| Compound | Space group | System | measured | Theory | Result |
|---|---|---|---|---|---|
| delafossite AgO2Sc | - | temperature: 300 | - | r²SCAN | largest eigenvalue of κ_lat (r2SCAN, phonon BTE, T = 300 K) 28.97 W/(m K); isotopically pure average lattice thermal conductivity at 300 K (r2SCAN, BTE) 24.08 W/(m K); 4ph scattering rate Γ_4ph normalised by the total rate for heat-carrying modes at 300 K (BTE with r2SCAN force constants) 16.0 %; phonon mean free path at which the normalized cumulative κL reaches 0.5 (BTE with r2SCAN, T = 300 K) 47.9 nm; lattice thermal conductivity along the a axis at 300 K from the Boltzmann transport equation with r2SCAN 21.43 W/(m K); BTE-calculated b-direction phonon thermal conductivity κph at 300 K in r2SCAN 21.43 W/(m K) |
| W3MoTe8 | P63/mmc | temperature: 300 | - | r2SCAN+rVV10 | largest eigenvalue of κ_lat (r2SCAN, phonon BTE, T = 300 K) 20.90 W/(m K); isotopically pure average lattice thermal conductivity at 300 K (r2SCAN, BTE) 15.13 W/(m K); 4ph scattering rate Γ_4ph normalised by the total rate for heat-carrying modes at 300 K (BTE with r2SCAN force constants) 4.0 %; phonon mean free path at which the normalized cumulative κL reaches 0.5 (BTE with r2SCAN, T = 300 K) 151.4 nm; lattice thermal conductivity along the a axis at 300 K from the Boltzmann transport equation with r2SCAN 20.90 W/(m K); BTE-calculated b-direction phonon thermal conductivity κph at 300 K in r2SCAN 20.90 W/(m K) |
| PtGeS | Pca21 | temperature: 300 | - | r2SCAN+rVV10 | largest eigenvalue of κ_lat (r2SCAN, phonon BTE, T = 300 K) 29.08 W/(m K); isotopically pure average lattice thermal conductivity at 300 K (r2SCAN, BTE) 26.79 W/(m K); 4ph scattering rate Γ_4ph normalised by the total rate for heat-carrying modes at 300 K (BTE with r2SCAN force constants) 3.1 %; phonon mean free path at which the normalized cumulative κL reaches 0.5 (BTE with r2SCAN, T = 300 K) 154.3 nm; lattice thermal conductivity along the a axis at 300 K from the Boltzmann transport equation with r2SCAN 26.08 W/(m K); BTE-calculated b-direction phonon thermal conductivity κph at 300 K in r2SCAN 21.96 W/(m K) |
| monoclinic SSe2 | C2 | temperature: 300 | - | r2SCAN+rVV10 | largest eigenvalue of κ_lat (r2SCAN, phonon BTE, T = 300 K) 3.87 W/(m K); isotopically pure average lattice thermal conductivity at 300 K (r2SCAN, BTE) 1.85 W/(m K); 4ph scattering rate Γ_4ph normalised by the total rate for heat-carrying modes at 300 K (BTE with r2SCAN force constants) 11.7 %; phonon mean free path at which the normalized cumulative κL reaches 0.5 (BTE with r2SCAN, T = 300 K) 10.8 nm; lattice thermal conductivity along the a axis at 300 K from the Boltzmann transport equation with r2SCAN 0.92 W/(m K); BTE-calculated b-direction phonon thermal conductivity κph at 300 K in r2SCAN 0.68 W/(m K) |
| cubic BeTe4Zn3 | P-43m | temperature: 300 | - | r²SCAN | largest eigenvalue of κ_lat (r2SCAN, phonon BTE, T = 300 K) 15.35 W/(m K); isotopically pure average lattice thermal conductivity at 300 K (r2SCAN, BTE) 16.21 W/(m K); 4ph scattering rate Γ_4ph normalised by the total rate for heat-carrying modes at 300 K (BTE with r2SCAN force constants) 14.8 %; phonon mean free path at which the normalized cumulative κL reaches 0.5 (BTE with r2SCAN, T = 300 K) 197.9 nm; lattice thermal conductivity along the a axis at 300 K from the Boltzmann transport equation with r2SCAN 15.35 W/(m K); BTE-calculated b-direction phonon thermal conductivity κph at 300 K in r2SCAN 15.35 W/(m K) |
| tetragonal KMgSb | P4/nmm | - | - | r2SCAN+rVV10 | largest eigenvalue of κ_lat (r2SCAN, phonon BTE, T = 300 K) 5.35 W/(m K) |
| SnGeTe2 | R3m | temperature: 300 | - | r²SCAN | largest eigenvalue of κ_lat (r2SCAN, phonon BTE, T = 300 K) 1.74 W/(m K); isotopically pure average lattice thermal conductivity at 300 K (r2SCAN, BTE) 1.48 W/(m K); 4ph scattering rate Γ_4ph normalised by the total rate for heat-carrying modes at 300 K (BTE with r2SCAN force constants) 17.3 %; phonon mean free path at which the normalized cumulative κL reaches 0.5 (BTE with r2SCAN, T = 300 K) 6.6 nm; lattice thermal conductivity along the a axis at 300 K from the Boltzmann transport equation with r2SCAN 1.74 W/(m K); BTE-calculated b-direction phonon thermal conductivity κph at 300 K in r2SCAN 1.74 W/(m K) |
| wurtzite boron arsenide | - | temperature: 300 | BAs (zincblende, F-43m): thermal conductivity 1000 W/(m K) (single crystal, grown by chemical vapor transport) | r²SCAN | largest eigenvalue of κ_lat (r2SCAN, phonon BTE, T = 300 K) 1165.18 W/(m K); isotopically pure average lattice thermal conductivity at 300 K (r2SCAN, BTE) 1236.05 W/(m K); 4ph scattering rate Γ_4ph normalised by the total rate for heat-carrying modes at 300 K (BTE with r2SCAN force constants) 24.6 %; phonon mean free path at which the normalized cumulative κL reaches 0.5 (BTE with r2SCAN, T = 300 K) 1044.5 nm; lattice thermal conductivity along the a axis at 300 K from the Boltzmann transport equation with r2SCAN 1165.18 W/(m K); BTE-calculated b-direction phonon thermal conductivity κph at 300 K in r2SCAN 1165.18 W/(m K) |
| orthorhombic AuCsP | Cmce | temperature: 300 | - | r2SCAN+rVV10 | largest eigenvalue of κ_lat (r2SCAN, phonon BTE, T = 300 K) 2.53 W/(m K); isotopically pure average lattice thermal conductivity at 300 K (r2SCAN, BTE) 1.85 W/(m K); 4ph scattering rate Γ_4ph normalised by the total rate for heat-carrying modes at 300 K (BTE with r2SCAN force constants) 13.2 %; phonon mean free path at which the normalized cumulative κL reaches 0.5 (BTE with r2SCAN, T = 300 K) 12.1 nm; lattice thermal conductivity along the a axis at 300 K from the Boltzmann transport equation with r2SCAN 2.10 W/(m K); BTE-calculated b-direction phonon thermal conductivity κph at 300 K in r2SCAN 0.92 W/(m K) |
| monoclinic ordered Hf0.5Ti0.5S3 | Pm | temperature: 300 | - | r2SCAN+rVV10 | largest eigenvalue of κ_lat (r2SCAN, phonon BTE, T = 300 K) 13.81 W/(m K); isotopically pure average lattice thermal conductivity at 300 K (r2SCAN, BTE) 7.64 W/(m K); 4ph scattering rate Γ_4ph normalised by the total rate for heat-carrying modes at 300 K (BTE with r2SCAN force constants) 10.4 %; phonon mean free path at which the normalized cumulative κL reaches 0.5 (BTE with r2SCAN, T = 300 K) 43.5 nm; lattice thermal conductivity along the a axis at 300 K from the Boltzmann transport equation with r2SCAN 7.66 W/(m K); BTE-calculated b-direction phonon thermal conductivity κph at 300 K in r2SCAN 13.81 W/(m K) |
| trigonal ordered Mg0.5Zn0.5O | P3m1 | temperature: 300 | - | r²SCAN | largest eigenvalue of κ_lat (r2SCAN, phonon BTE, T = 300 K) 51.11 W/(m K); isotopically pure average lattice thermal conductivity at 300 K (r2SCAN, BTE) 50.06 W/(m K); 4ph scattering rate Γ_4ph normalised by the total rate for heat-carrying modes at 300 K (BTE with r2SCAN force constants) 6.7 %; phonon mean free path at which the normalized cumulative κL reaches 0.5 (BTE with r2SCAN, T = 300 K) 80.0 nm; lattice thermal conductivity along the a axis at 300 K from the Boltzmann transport equation with r2SCAN 51.11 W/(m K); BTE-calculated b-direction phonon thermal conductivity κph at 300 K in r2SCAN 51.11 W/(m K) |
| tetragonal magnesium germanium nitride | I-42d | temperature: 300, grain: 20 | - | r2SCAN+rVV10 | largest eigenvalue of κ_lat (r2SCAN, phonon BTE, T = 300 K) 72.48 W/(m K); isotopically pure average lattice thermal conductivity at 300 K (r2SCAN, BTE) 76.91 W/(m K); 4ph scattering rate Γ_4ph normalised by the total rate for heat-carrying modes at 300 K (BTE with r2SCAN force constants) 1.8 %; phonon mean free path at which the normalized cumulative κL reaches 0.5 (BTE with r2SCAN, T = 300 K) 195.8 nm; lattice thermal conductivity along the a axis at 300 K from the Boltzmann transport equation with r2SCAN 66.84 W/(m K); BTE-calculated b-direction phonon thermal conductivity κph at 300 K in r2SCAN 66.84 W/(m K) |
| monoclinic F5KNi | P21/c | - | - | r²SCAN | largest eigenvalue of κ_lat (r2SCAN, phonon BTE, T = 300 K) 1.18 W/(m K) |
| wurtzite AlSb | P63mc | temperature: 300 | AlSb (sphalerite, F-43m): thermal conductivity 60 W/(m K) (300 K) | r²SCAN | largest eigenvalue of κ_lat (r2SCAN, phonon BTE, T = 300 K) 51.35 W/(m K); isotopically pure average lattice thermal conductivity at 300 K (r2SCAN, BTE) 52.92 W/(m K); 4ph scattering rate Γ_4ph normalised by the total rate for heat-carrying modes at 300 K (BTE with r2SCAN force constants) 24.5 %; phonon mean free path at which the normalized cumulative κL reaches 0.5 (BTE with r2SCAN, T = 300 K) 281.7 nm; lattice thermal conductivity along the a axis at 300 K from the Boltzmann transport equation with r2SCAN 51.35 W/(m K); BTE-calculated b-direction phonon thermal conductivity κph at 300 K in r2SCAN 51.35 W/(m K) |
| cubic ordered Sn0.5Si0.5 | F-43m | temperature: 300 | - | r2SCAN+rVV10 | largest eigenvalue of κ_lat (r2SCAN, phonon BTE, T = 300 K) 79.50 W/(m K); isotopically pure average lattice thermal conductivity at 300 K (r2SCAN, BTE) 100.85 W/(m K); 4ph scattering rate Γ_4ph normalised by the total rate for heat-carrying modes at 300 K (BTE with r2SCAN force constants) 17.4 %; phonon mean free path at which the normalized cumulative κL reaches 0.5 (BTE with r2SCAN, T = 300 K) 763.9 nm; lattice thermal conductivity along the a axis at 300 K from the Boltzmann transport equation with r2SCAN 79.50 W/(m K); BTE-calculated b-direction phonon thermal conductivity κph at 300 K in r2SCAN 79.50 W/(m K) |
| orthorhombic CsKSb | Pnma | temperature: 300 | - | r2SCAN+rVV10 | largest eigenvalue of κ_lat (r2SCAN, phonon BTE, T = 300 K) 0.47 W/(m K); isotopically pure average lattice thermal conductivity at 300 K (r2SCAN, BTE) 0.39 W/(m K); 4ph scattering rate Γ_4ph normalised by the total rate for heat-carrying modes at 300 K (BTE with r2SCAN force constants) 12.5 %; phonon mean free path at which the normalized cumulative κL reaches 0.5 (BTE with r2SCAN, T = 300 K) 11.6 nm; lattice thermal conductivity along the a axis at 300 K from the Boltzmann transport equation with r2SCAN 0.28 W/(m K); BTE-calculated b-direction phonon thermal conductivity κph at 300 K in r2SCAN 0.47 W/(m K) |